Relaxed structures from a DFT study of interstitial H near the interface of Si3N4 on Si(111)

They can include metastable forms and reference structures, such as a clean host or a free molecule. Learned potentials proposed many of the starting structures, and made any amorphous part.

A periodic cell (H26N83Si172, charge -1), relaxed in r2SCAN:
281
Lattice="11.5491 0 0 0 13.3358 0 -0.9832 0.6514 26.3475" pbc="T T T"
Si 1.594 3.392 0.511
Si 7.408 6.513 0.47
Si 11.127 6.694 0.486
Si 3.597 6.932 0.586
Si 11.209 0.316 0.749
Si 5.259 3.607 0.726
Si 1.768 10.189 0.678
Si 5.669 10.208 0.733
Si 3.481 0.193 0.788
Si 9.304 10.243 0.947
Si 9.331 3.385 1.004
Si 7.476 0.188 1.167
Si 1.625 5.693 1.194
Si 11.301 9.004 1.295
Si 7.458 8.858 1.406
Si 5.424 5.769 1.545
Si 3.667 9.106 1.475
Si 1.562 12.403 1.51
Si 3.468 2.389 1.589
Si 7.246 2.483 1.62
Si 9.305 5.668 1.598
Si 5.453 12.41 1.564
Si 11.309 2.417 1.732
Si 9.421 12.428 1.821
Si 1.654 5.696 3.678
Si 11.306 9.022 3.74
Si 7.431 8.989 3.81
Si 3.619 9.063 3.834
Si 3.541 2.399 3.932
Si 9.338 5.718 3.94
Si 5.496 5.758 3.906
Si 1.617 12.407 3.881
Si 5.471 12.418 3.906
Si 7.371 2.43 3.958
Si 11.289 2.391 4.042
Si 9.411 12.4 4.102
Si 1.677 7.908 4.544
Si 3.553 4.63 4.642
Si 9.384 7.954 4.628
Si 3.559 11.28 4.619
Si 7.41 11.253 4.61
Si 5.472 1.295 4.719
Si 7.405 4.633 4.72
Si 11.305 4.636 4.661
Si 5.509 7.962 4.689
Si 11.322 11.219 4.696
Si 1.657 1.266 4.754
Si 9.316 1.314 4.761
Si 1.685 7.911 6.94
Si -0.262 4.614 7.028
Si 3.584 4.605 7.028
Si 9.37 7.944 6.994
Si 5.506 7.96 7.042
Si -0.238 11.28 7.035
Si 3.584 11.285 6.96
Si 7.408 11.286 6.986
Si 1.671 1.279 7.1
Si 5.505 1.298 7.067
Si 9.329 1.291 7.109
Si 7.436 4.623 7.064
Si 1.688 10.146 7.711
Si 9.351 10.178 7.711
Si -0.241 6.83 7.76
Si 3.595 6.81 7.804
Si 7.432 6.845 7.794
Si 5.493 10.192 7.792
Si -0.267 13.519 7.84
Si 3.607 13.477 7.799
Si 1.653 3.517 7.852
Si 5.527 3.518 7.862
Si 9.354 3.505 7.868
Si 7.4 13.496 7.869
Si 1.695 10.187 10.034
Si 9.349 10.183 10.034
Si -0.233 6.812 10.109
Si 7.415 6.829 10.144
Si 3.634 13.468 10.132
Si 1.651 3.519 10.229
Si 5.575 3.509 10.246
Si 9.344 3.474 10.248
Si 3.629 6.78 10.175
Si 5.493 10.198 10.152
Si -0.252 13.556 10.213
Si 7.399 13.488 10.263
Si -0.244 9.075 10.68
Si 3.619 2.36 10.823
Si 3.565 9.023 10.818
Si 7.441 9.068 10.81
Si 9.357 5.734 10.867
Si 1.7 12.398 10.867
Si 9.378 12.37 10.868
Si 1.686 5.751 11.008
Si -0.27 2.442 11.111
Si 5.558 5.715 11.103
Si 5.479 12.361 11.107
Si 7.451 2.35 11.166
Si -0.203 9.118 12.965
Si 3.619 2.356 13.12
Si 3.507 9.052 13.131
Si 7.39 9.104 13.129
Si 9.363 5.799 13.193
Si 9.394 12.349 13.186
Si 1.699 12.472 13.203
Si 1.785 5.799 13.404
Si -0.296 2.561 13.541
Si 5.612 5.727 13.546
Si 5.416 12.322 13.547
Si 7.484 2.31 13.645
Si 9.401 8.08 13.704
Si -0.173 11.283 13.865
Si 1.678 1.382 14.02
Si 1.564 8.056 14.05
Si 5.449 8.071 13.995
Si 7.47 11.256 14.017
Si 3.66 4.479 14.089
Si -0.251 5.035 14.204
Si 3.404 11.125 14.164
Si 9.54 1.062 14.287
Si 5.324 1.214 14.332
Si 7.65 4.659 14.36
N 9.72 8.395 15.54
H 7.664 11.021 15.486
N 5.354 8.615 15.645
N 0.135 11.204 15.625
N 1.95 1.467 15.739
N 3.545 3.881 15.699
H 9.809 9.41 15.668
H 7.097 2.15 15.798
N 1.031 8.442 15.786
N 3.007 10.452 15.818
N -0.588 5.918 15.858
N 9.858 13.583 15.861
N 4.777 1.226 16.072
N 8.112 4.823 16.076
H 8.882 8.147 16.071
Si 3.345 2.243 16.311
H 5.973 8.119 16.283
Si 1.342 10.12 16.318
H 1.546 0.771 16.368
Si -0.348 7.594 16.351
Si 4.301 9.553 16.626
H -0.294 3.127 16.658
Si 9.736 4.984 16.695
Si -0.582 12.397 16.654
N 7.154 2.247 16.813
N 10.297 3.369 16.881
Si 8.769 13.351 17.191
Si 7.108 3.935 17.278
Si 4.034 4.393 17.285
N 7.048 13.001 17.261
Si 5.942 1.144 17.372
N 5.639 4.626 17.525
H 3.234 7.612 17.52
H 8.276 7.744 17.546
H 3.52 12.421 17.575
H 1.993 5.383 17.688
N 5.222 10.557 17.67
N 9.674 11.89 17.657
N 0.655 13.046 17.727
N 3.656 8.495 17.802
N 3.261 2.872 17.896
N 2.932 5.524 18.046
N 10.854 8.145 18.047
N 1 10.397 18.021
Si 6.615 11.491 18.026
H 0.329 0.559 18.186
N 9.652 5.754 18.245
Si 9.654 2.692 18.31
N 9.387 1.021 18.439
Si 9.342 7.366 18.493
N 7.854 10.336 18.522
N 3.225 12.151 18.508
N 8.178 3.596 18.657
Si 1.559 11.936 18.713
N 5.131 1.422 19.018
Si 0.102 9.343 19.047
H 9.997 5.247 19.052
Si 9.246 11.2 19.132
H 0.152 3.491 19.203
Si 4.458 11.144 19.173
Si 4.439 8.365 19.308
N 6.137 8.093 19.364
H 7.33 1.052 19.538
Si 3.756 2.542 19.457
N -0.601 2.87 19.471
N 5.892 12.054 19.474
Si 7.34 9.245 19.682
Si 3.074 5.562 19.759
Si 8.688 0.649 19.947
H 1.635 1.7 19.923
N 8.487 7.765 20.018
N 10.348 10.143 20.003
Si 7.782 4.154 20.193
N 3.714 7.108 20.159
Si 5.585 13.569 20.168
N 4.059 4.146 20.283
N 6.604 5.397 20.3
N 4.136 9.804 20.266
N 8.592 12.309 20.305
N 1.19 8.992 20.358
N 1.504 11.961 20.444
N 2.433 1.966 20.495
N 1.521 6.099 20.544
Si 6.818 6.996 20.485
Si 2.206 7.676 20.842
N 9.277 4.508 20.948
H 9.066 7.888 20.86
Si 10.368 3.135 21.05
N 9.158 1.794 21.165
N 6.761 3.217 21.246
Si 5.497 4.398 21.24
N 7.193 9.925 21.216
N 4.371 12.946 21.261
Si 1.362 10.485 21.38
N 6.575 0.628 21.566
Si 2.768 12.51 21.622
Si 7.732 11.543 21.715
N 0.346 3.906 21.803
Si 10.212 10.099 21.79
Si 0.665 5.567 21.923
Si 7.603 1.939 21.986
Si 3.769 9.642 22.041
N 6.521 7.349 22.148
Si 2.06 1.957 22.214
N 2.744 10.932 22.337
N 2.731 8.255 22.382
Si 9.418 5.036 22.537
N 10.704 6.201 22.532
N 0.147 10.439 22.522
Si 6.597 8.969 22.556
N 9.114 11.164 22.597
Si 5.483 13.128 22.576
N 9.605 8.694 22.753
N 2.419 13.671 22.77
N 5.175 4.986 22.875
N 6.523 11.879 23.012
H 2.606 5.486 23.125
N 5.076 9.544 23.074
N 0.585 1.906 23.198
N 3.321 2.692 23.248
N 8.049 5.51 23.331
N 1.687 5.891 23.297
N 9.941 3.59 23.386
Si 6.447 6.108 23.406
Si 0.095 3.513 23.505
N 7.804 1.888 23.677
Si 10.479 7.476 23.663
Si 1.975 7.55 23.79
Si 8.902 9.921 23.795
Si 3.287 1.072 24.037
Si 4.377 3.852 24.013
N 4.954 13.909 24.006
N 0.424 8.214 24.129
N 7.286 9.528 24.084
Si 5.939 10.649 24.087
Si 0.193 9.953 24.189
Si 6.346 1.523 24.572
Si 9.115 2.661 24.596
Si 0.572 1.698 24.913
N 5.595 2.985 24.867
N 10.169 10.165 24.9
Si 8.344 5.708 25.023
H 3.908 7.969 24.989
H 2.036 11.183 24.999
N 9.673 6.884 25.134
N 0.619 3.483 25.171
H 6.267 3.658 25.231
N 6.716 6.454 25.158
N 2.956 7.671 25.184
H 4.951 12.254 25.238
H 3.319 5.543 25.334
N 1.125 10.842 25.28
H 10.121 11.072 25.346
N 2.154 0.99 25.389
N 10.335 1.462 25.356
N 3.855 4.686 25.401
N 5.042 11.248 25.384
N 8.537 4.034 25.594
H 7.662 13.328 25.622
N 7.048 0.756 25.874
H 8.131 11.276 25.851

A periodic cell (H26N83Si172, charge -1), relaxed in r2SCAN:
281
Lattice="11.5491 0 0 0 13.3358 0 -0.9832 0.6514 26.3475" pbc="T T T"
Si 7.423 6.511 0.447
Si 1.608 3.392 0.494
Si 11.137 6.685 0.461
Si 3.611 6.925 0.561
Si 11.219 0.314 0.729
Si 5.273 3.602 0.697
Si 1.783 10.184 0.653
Si 5.681 10.21 0.71
Si 3.487 0.191 0.772
Si 9.315 10.239 0.922
Si 9.338 3.39 0.998
Si 7.489 0.183 1.143
Si 1.638 5.691 1.178
Si 11.313 9.001 1.26
Si 7.469 8.856 1.385
Si 5.439 5.763 1.524
Si 3.681 9.099 1.452
Si 1.57 12.397 1.49
Si 5.462 12.407 1.544
Si 3.483 2.387 1.572
Si 7.256 2.476 1.603
Si 9.317 5.669 1.589
Si 11.319 2.414 1.717
Si 9.431 12.419 1.805
Si 1.671 5.69 3.664
Si 11.325 9.012 3.715
Si 7.448 8.979 3.79
Si 3.636 9.05 3.811
Si 3.559 2.389 3.915
Si 7.386 2.415 3.94
Si 5.512 5.746 3.886
Si 9.353 5.712 3.927
Si 1.632 12.394 3.86
Si 5.486 12.404 3.884
Si 11.306 2.379 4.025
Si 9.428 12.385 4.086
Si 1.691 7.904 4.536
Si 3.565 4.62 4.635
Si 9.398 7.947 4.621
Si 7.421 11.243 4.606
Si 3.571 11.267 4.61
Si 1.672 1.254 4.745
Si 5.484 1.28 4.706
Si 9.331 1.301 4.75
Si 7.418 4.622 4.71
Si 11.317 4.627 4.652
Si 5.524 7.952 4.677
Si 11.339 11.205 4.69
Si 1.696 7.903 6.93
Si -0.253 4.603 7.019
Si 3.59 4.599 7.023
Si 5.517 7.949 7.03
Si 9.381 7.933 6.984
Si -0.215 11.258 7.029
Si 3.594 11.264 6.953
Si 7.415 11.264 6.982
Si 1.683 1.264 7.09
Si 5.514 1.272 7.051
Si 9.341 1.275 7.097
Si 7.444 4.609 7.052
Si 1.705 10.128 7.743
Si 9.366 10.168 7.708
Si 1.657 3.504 7.85
Si 5.532 3.494 7.848
Si -0.233 6.82 7.761
Si 3.603 6.808 7.808
Si 7.437 6.832 7.794
Si 5.494 10.176 7.809
Si -0.258 13.503 7.84
Si 3.612 13.457 7.802
Si 9.36 3.491 7.866
Si 7.409 13.478 7.865
Si 9.369 10.162 10.027
Si -0.227 6.806 10.11
Si 7.413 6.816 10.141
Si 1.731 10.144 10.074
Si 3.636 13.444 10.136
Si 1.65 3.508 10.227
Si 5.574 3.489 10.227
Si 9.349 3.469 10.243
Si 3.63 6.787 10.176
Si 5.485 10.167 10.173
Si -0.247 13.534 10.209
Si 7.404 13.467 10.258
Si -0.233 9.065 10.721
Si 3.615 2.342 10.823
Si 7.451 9.064 10.809
Si 9.357 5.73 10.873
Si 3.584 8.995 10.95
Si 1.697 12.371 10.878
Si 9.379 12.35 10.873
Si 1.69 5.745 11.01
Si -0.275 2.427 11.115
Si 5.536 5.691 11.084
Si 5.48 12.343 11.119
Si 7.448 2.331 11.159
Si -0.221 9.049 13.009
Si 3.6 2.321 13.119
Si 7.452 9.08 13.11
Si 9.346 5.808 13.192
Si 9.391 12.324 13.193
Si 1.687 12.417 13.213
Si 3.674 8.923 13.284
Si 1.782 5.806 13.398
Si -0.292 2.561 13.549
Si 5.591 5.671 13.505
Si 7.484 2.285 13.637
Si 5.4 12.293 13.558
Si 9.396 8.059 13.855
Si -0.193 11.228 13.875
Si 1.662 1.334 14.012
Si 7.46 11.229 14.005
Si 3.637 4.453 14.058
Si 1.606 8.075 14.076
Si 3.396 11.059 14.146
Si -0.251 5.038 14.186
Si 9.54 1.046 14.273
Si 5.318 1.192 14.325
Si 7.628 4.63 14.319
Si 5.822 7.916 14.295
H 7.003 7.282 15.094
H 7.669 11.035 15.474
N 9.709 8.244 15.576
N 0.125 11.214 15.625
N 1.943 1.442 15.726
N 3.522 3.87 15.676
N 5.472 8.932 15.675
H 7.098 2.136 15.785
N -0.542 5.874 15.809
N 1.061 8.433 15.804
N 2.974 10.511 15.833
N 9.839 13.583 15.85
N 8.094 4.777 16.022
H 9.377 9.126 15.954
N 4.769 1.229 16.063
Si 3.328 2.236 16.298
Si -0.408 7.624 16.295
H 6.25 8.778 16.32
Si 1.321 10.118 16.32
H 1.538 0.754 16.365
Si 9.715 5.009 16.616
Si 4.279 9.65 16.637
Si -0.596 12.396 16.649
H -0.29 3.177 16.659
N 7.157 2.237 16.799
N 10.285 3.39 16.843
Si 7.104 3.932 17.246
Si 8.755 13.366 17.187
Si 4.02 4.389 17.258
N 7.033 13.014 17.274
Si 5.934 1.153 17.364
N 5.625 4.593 17.509
H 3.203 7.678 17.481
H 8.18 7.867 17.506
H 1.994 5.448 17.645
H 3.509 12.45 17.607
N 5.186 10.619 17.724
N 9.661 11.912 17.663
N 0.638 13.057 17.725
N 3.645 8.543 17.781
N 3.238 2.87 17.881
N 2.932 5.528 18.022
N 10.841 8.159 18.042
N 0.988 10.412 18.029
N 9.57 5.809 18.142
Si 6.597 11.522 18.057
H 0.31 0.574 18.175
Si 9.644 2.717 18.269
N 9.379 1.045 18.426
Si 9.271 7.437 18.371
N 7.837 10.371 18.531
N 3.209 12.201 18.545
N 8.17 3.608 18.633
Si 1.543 11.949 18.714
H 10.134 5.402 18.88
N 5.127 1.444 19.014
Si 0.081 9.343 19.034
H 0.169 3.492 19.142
Si 9.238 11.219 19.132
Si 4.444 11.192 19.215
Si 4.425 8.398 19.284
Si 3.75 2.559 19.44
N -0.598 2.893 19.42
N 6.117 8.126 19.364
N 5.897 12.083 19.52
H 7.33 1.075 19.557
Si 3.071 5.583 19.729
Si 7.338 9.257 19.672
Si 8.696 0.672 19.938
H 1.648 1.674 19.921
N 8.468 7.779 19.976
N 10.336 10.159 20.005
N 3.699 7.133 20.131
Si 7.787 4.187 20.158
Si 5.578 13.606 20.178
N 4.052 4.163 20.266
N 6.597 5.42 20.273
N 4.118 9.824 20.274
N 8.595 12.335 20.313
N 1.174 9.004 20.357
N 2.434 1.978 20.492
N 1.517 6.11 20.526
Si 6.82 7.019 20.454
N 1.49 11.975 20.453
Si 2.196 7.691 20.822
H 9.08 7.876 20.793
N 9.279 4.524 20.93
Si 10.374 3.162 20.987
N 9.172 1.819 21.155
N 6.774 3.249 21.226
Si 5.499 4.416 21.208
N 7.198 9.935 21.214
N 4.359 12.966 21.271
Si 1.352 10.493 21.373
N 6.552 0.678 21.582
Si 2.757 12.514 21.626
Si 7.734 11.551 21.705
N 0.328 3.916 21.781
Si 10.203 10.106 21.78
Si 0.656 5.577 21.894
Si 7.609 1.972 21.969
Si 3.76 9.648 22.035
N 6.523 7.357 22.132
Si 2.066 1.96 22.203
N 2.732 10.936 22.344
N 2.726 8.253 22.373
Si 9.422 5.043 22.517
N 10.702 6.214 22.514
Si 6.597 8.977 22.542
N 0.139 10.44 22.518
N 9.112 11.173 22.6
Si 5.48 13.144 22.574
N 9.602 8.701 22.757
N 2.411 13.677 22.776
N 5.178 4.993 22.858
N 6.525 11.896 23.003
H 2.596 5.481 23.101
N 5.073 9.55 23.067
N 0.592 1.926 23.188
N 3.328 2.696 23.241
N 8.047 5.511 23.314
N 1.676 5.883 23.281
N 9.949 3.632 23.415
Si 6.449 6.117 23.377
Si 0.096 3.533 23.487
Si 10.477 7.48 23.645
N 7.812 1.914 23.667
Si 1.969 7.545 23.77
Si 8.9 9.928 23.79
Si 3.291 1.08 24.029
Si 4.387 3.859 23.991
N 4.955 13.911 24.019
N 0.421 8.211 24.132
N 7.282 9.536 24.08
Si 5.94 10.658 24.067
Si 0.19 9.95 24.174
Si 6.355 1.534 24.556
Si 9.119 2.68 24.586
Si 0.581 1.714 24.896
N 5.602 2.995 24.862
N 10.17 10.175 24.903
Si 8.345 5.707 24.997
H 3.906 7.968 24.958
H 2.034 11.19 24.964
N 6.721 6.456 25.145
N 9.675 6.877 25.123
N 0.633 3.492 25.162
H 6.287 3.671 25.198
N 2.961 7.658 25.165
H 4.941 12.261 25.216
N 10.345 1.474 25.349
H 3.339 5.556 25.315
N 1.134 10.835 25.263
H 10.133 11.104 25.306
N 2.156 0.998 25.383
N 3.863 4.691 25.384
N 5.051 11.257 25.372
N 8.529 4.043 25.596
H 7.671 13.331 25.593
H 8.136 11.283 25.834
N 7.068 0.765 25.856

A periodic cell (H26N83Si172, charge +1), relaxed in r2SCAN:
281
Lattice="11.5491 0 0 0 13.3358 0 -0.9832 0.6514 26.3475" pbc="T T T"
Si 1.618 3.399 0.504
Si 7.434 6.515 0.464
Si 11.146 6.692 0.475
Si 3.622 6.934 0.577
Si 11.227 0.319 0.745
Si 5.281 3.609 0.715
Si 1.795 10.193 0.666
Si 5.691 10.217 0.727
Si 3.496 0.198 0.791
Si 9.326 10.248 0.933
Si 9.351 3.394 1.011
Si 7.499 0.193 1.161
Si 1.649 5.699 1.185
Si 11.324 9.011 1.26
Si 7.481 8.864 1.393
Si 5.449 5.771 1.537
Si 3.691 9.109 1.464
Si 1.579 12.404 1.504
Si 3.491 2.396 1.584
Si 7.266 2.487 1.615
Si 9.329 5.675 1.602
Si 5.473 12.417 1.557
Si 11.332 2.421 1.728
Si 9.44 12.428 1.815
Si 1.681 5.705 3.67
Si 11.338 9.03 3.717
Si 7.461 8.997 3.796
Si 3.647 9.068 3.821
Si 3.568 2.405 3.926
Si 9.363 5.728 3.938
Si 5.523 5.762 3.898
Si 1.642 12.41 3.873
Si 5.497 12.424 3.897
Si 7.397 2.433 3.951
Si 11.316 2.395 4.035
Si 9.437 12.403 4.094
Si 1.703 7.919 4.536
Si 3.576 4.636 4.641
Si 9.413 7.967 4.617
Si 3.583 11.286 4.616
Si 7.432 11.262 4.608
Si 5.495 1.302 4.717
Si 7.428 4.639 4.72
Si 11.328 4.643 4.657
Si 5.535 7.97 4.679
Si 11.345 11.223 4.692
Si 1.681 1.271 4.752
Si 9.34 1.318 4.756
Si 1.708 7.925 6.929
Si -0.243 4.624 7.022
Si 3.6 4.617 7.028
Si 5.531 7.974 7.031
Si 9.4 7.963 6.977
Si -0.216 11.287 7.029
Si 3.605 11.29 6.958
Si 7.427 11.293 6.981
Si 1.692 1.285 7.096
Si 5.526 1.301 7.065
Si 9.35 1.297 7.103
Si 7.457 4.631 7.063
Si 1.705 10.156 7.719
Si 9.37 10.194 7.712
Si -0.25 0.193 7.847
Si -0.221 6.843 7.755
Si 3.618 6.826 7.802
Si 7.459 6.863 7.774
Si 5.511 10.203 7.803
Si 3.623 13.483 7.803
Si 1.665 3.525 7.851
Si 5.542 3.525 7.866
Si 9.372 3.512 7.871
Si 7.418 13.503 7.874
Si 1.706 10.192 10.04
Si 9.375 10.2 10.033
Si -0.216 6.837 10.101
Si 7.463 6.862 10.116
Si 3.647 13.472 10.135
Si 1.65 3.526 10.228
Si 9.362 3.488 10.249
Si 3.642 6.814 10.172
Si 5.512 10.21 10.166
Si -0.241 13.565 10.218
Si 5.588 3.511 10.255
Si 7.416 13.495 10.268
Si -0.234 9.092 10.721
Si 3.616 2.371 10.828
Si 3.576 9.048 10.845
Si 7.468 9.093 10.829
Si 9.379 5.749 10.871
Si 1.705 12.405 10.876
Si 9.389 12.383 10.891
Si 5.591 5.748 11.046
Si 1.697 5.765 10.992
Si -0.268 2.452 11.136
Si 5.489 12.379 11.127
Si 7.464 2.358 11.176
Si -0.259 9.091 13.008
Si 3.588 2.262 13.122
Si 7.46 9.155 13.143
Si 9.368 5.831 13.19
Si 3.493 9.069 13.157
Si 1.672 12.429 13.209
Si 9.406 12.376 13.212
Si 1.699 5.866 13.377
Si 5.902 5.932 13.444
Si -0.289 2.583 13.576
Si 5.414 12.332 13.569
Si 7.475 2.309 13.654
Si 9.385 8.069 13.891
Si -0.197 11.256 13.909
H 4.587 5.26 13.989
Si 5.494 8.212 14.001
Si 7.481 11.299 14.043
Si 1.639 1.314 14.057
Si 3.281 4.306 14.129
Si 1.547 8.101 14.108
Si -0.275 5.042 14.237
Si 3.399 11.139 14.198
Si 9.549 1.082 14.324
Si 5.324 1.219 14.372
Si 7.704 4.64 14.368
H 7.667 11.06 15.506
N 9.689 8.241 15.606
N 5.424 8.742 15.638
N 0.159 11.234 15.645
N 3.411 3.827 15.727
N 1.949 1.369 15.761
H 7.121 2.11 15.806
N -0.544 5.881 15.845
N 1.045 8.443 15.82
N 3.009 10.463 15.832
N 9.853 13.591 15.875
H 9.361 9.123 15.993
N 4.781 1.237 16.096
N 8.106 4.811 16.062
H 6.194 8.426 16.224
Si -0.42 7.632 16.338
Si 1.338 10.122 16.349
H 1.517 0.698 16.407
Si 3.31 2.174 16.366
Si 4.314 9.584 16.649
H -0.288 3.178 16.709
Si 9.733 5.009 16.682
Si -0.581 12.401 16.683
N 7.176 2.23 16.817
N 10.28 3.382 16.864
Si 8.766 13.362 17.214
Si 7.096 3.924 17.265
Si 3.975 4.36 17.3
N 7.046 13.007 17.281
Si 5.954 1.147 17.403
N 5.593 4.565 17.444
H 3.231 7.631 17.513
H 8.209 7.847 17.553
H 3.521 12.419 17.589
H 1.964 5.434 17.7
N 5.223 10.579 17.697
N 9.671 11.905 17.676
N 3.675 8.501 17.796
N 0.648 13.06 17.758
N 3.228 2.838 17.927
N 1.002 10.408 18.044
N 2.911 5.509 18.055
N 10.85 8.161 18.062
Si 6.619 11.502 18.06
H 0.306 0.559 18.23
N 9.601 5.802 18.201
Si 9.64 2.712 18.301
N 9.389 1.038 18.45
Si 9.291 7.428 18.435
N 7.857 10.356 18.545
N 3.226 12.166 18.527
N 8.159 3.611 18.649
Si 1.561 11.945 18.738
N 5.139 1.433 19.035
H 10.059 5.352 18.986
Si 0.096 9.342 19.061
H 0.146 3.527 19.172
Si 4.459 11.16 19.201
Si 9.251 11.211 19.153
Si 4.444 8.374 19.313
N -0.601 2.9 19.443
N 6.137 8.112 19.38
Si 3.755 2.537 19.488
N 5.895 12.068 19.503
H 7.339 1.063 19.558
Si 7.351 9.252 19.698
Si 3.069 5.569 19.767
H 1.632 1.722 19.943
Si 8.7 0.663 19.963
N 8.485 7.774 20.018
N 10.352 10.157 20.021
Si 7.785 4.179 20.187
N 3.711 7.116 20.154
Si 5.593 13.584 20.192
N 4.061 4.151 20.281
N 6.594 5.412 20.283
N 4.134 9.81 20.277
N 8.601 12.325 20.327
N 1.193 9 20.371
N 2.435 1.961 20.52
N 1.522 6.106 20.549
Si 6.83 7.009 20.484
N 1.513 11.97 20.467
Si 2.208 7.684 20.845
H 9.084 7.878 20.846
N 9.281 4.525 20.944
Si 10.377 3.159 21.022
N 9.174 1.816 21.17
N 6.773 3.239 21.246
Si 5.503 4.41 21.236
N 7.207 9.934 21.233
N 4.377 12.961 21.285
Si 1.37 10.489 21.392
N 6.577 0.655 21.587
Si 2.776 12.511 21.645
Si 7.747 11.549 21.732
N 0.338 3.913 21.797
Si 10.219 10.106 21.803
Si 0.664 5.573 21.921
Si 7.614 1.964 21.989
Si 3.777 9.642 22.053
Si 2.072 1.949 22.233
N 6.531 7.353 22.154
N 2.74 8.251 22.39
N 2.752 10.931 22.355
Si 9.427 5.043 22.535
N -0.841 6.212 22.532
N 0.156 10.44 22.534
Si 6.612 8.973 22.566
N 9.128 11.173 22.619
Si 5.496 13.14 22.593
N 9.614 8.702 22.772
N 2.428 13.668 22.799
N 5.183 4.992 22.878
N 6.537 11.892 23.024
H 2.604 5.479 23.125
N 5.087 9.547 23.084
N 0.597 1.917 23.206
N 3.335 2.692 23.261
N 8.053 5.509 23.332
N 1.686 5.885 23.302
N 9.954 3.618 23.414
Si 6.455 6.114 23.403
Si 0.103 3.526 23.503
N 7.817 1.911 23.683
Si 10.489 7.481 23.664
Si 1.981 7.545 23.791
Si 8.914 9.927 23.811
Si 4.391 3.856 24.014
N 4.971 13.913 24.032
Si 3.305 1.076 24.051
N 0.433 8.213 24.148
N 7.296 9.534 24.101
Si 5.951 10.655 24.089
Si 0.206 9.952 24.194
Si 6.363 1.537 24.578
Si 9.127 2.676 24.601
Si 0.589 1.71 24.915
N 5.608 2.997 24.884
N 10.186 10.179 24.921
Si 8.356 5.708 25.014
H 3.918 7.978 24.975
H 2.052 11.192 24.98
N 9.684 6.88 25.14
N 0.638 3.491 25.175
H 6.292 3.675 25.219
N 6.731 6.455 25.165
N 2.974 7.665 25.183
H 4.954 12.263 25.23
H 3.344 5.56 25.332
N 1.151 10.841 25.278
H 10.147 11.116 25.308
N 2.167 1 25.402
N 10.352 1.473 25.365
N 3.868 4.695 25.402
N 5.06 11.259 25.389
N 8.546 4.044 25.608
H 7.679 13.336 25.613
H 8.148 11.296 25.845
N 7.081 0.774 25.877
